r²SCAN+rVV10 predicts that Ga3P4 in Cm has a cell volume per atom of 19.8 Å³ per atom.
r²SCAN gives Th2ScP2ON in R3m, No. 160 a cell volume per atom of 19.4 Å³ per atom.